First-principles data

We ran DFT-r2SCAN on As2 Ca3 Rh1 (Pnma, #62) and found that its distance between the nearest rhodium and arsenic atoms is 2.53 Å and its distance between the nearest calcium and rhodium atoms is 2.87 Å. When Cu2 Li1 P2 Tb1 (P$\bar{3}$m1, #164) is calculated with DFT-r2SCAN, the distance between the nearest copper and phosphorus atoms is 2.33 Å, the distance between the nearest lithium and copper atoms is 2.55 Å and the distance between the nearest terbium and phosphorus atoms is 2.88 Å. When B6 Ge2 O16 Ra3 (P$\bar{1}$, #2) is calculated with DFT-r2SCAN, the distance between the nearest boron and oxygen atoms is 1.33 Å, the distance between the nearest germanium and oxygen atoms is 1.74 Å and the distance between the nearest radium and oxygen atoms is 2.76 Å. When AgC$_2$N$_2$H$_4$S (P$\bar{1}$, #2) is calculated with r2SCAN+rVV10, the distance between the nearest nitrogen and hydrogen atoms is 1.02 Å, the distance between the nearest carbon and hydrogen atoms is 1.09 Å, the distance between the nearest carbon and nitrogen atoms is 1.17 Å, the distance between the nearest carbon and sulfur atoms is 1.63 Å and the distance between the nearest silver and nitrogen atoms is 2.13 Å. We ran DFT-r2SCAN on Ag2 Cl2 F2 Pd1 (Cmce, #64) and found that its distance between the nearest palladium and fluorine atoms is 1.97 Å, its distance between the nearest palladium and chlorine atoms is 2.31 Å and its distance between the nearest silver and fluorine atoms is 2.37 Å. When K1 O6 Rb3 Te2 (P$\bar{3}$m1, #164) is calculated with DFT-r2SCAN, the distance between the nearest tellurium and oxygen atoms is 1.85 Å, the distance between the nearest potassium and oxygen atoms is 2.66 Å and the distance between the nearest rubidium and oxygen atoms is 2.93 Å. We ran DFT-r2SCAN on Mg5WIr6 (Immm) and found that its distance between the nearest tungsten and iridium atoms is 2.61 Å and its distance between the nearest magnesium and iridium atoms is 2.65 Å. When manganese monoboride (MnB) (I4$_1$/amd, #141) is calculated with DFT-r2SCAN, the shortest B–B distance is 1.81 Å and the distance between the nearest manganese and boron atoms is 2.17 Å.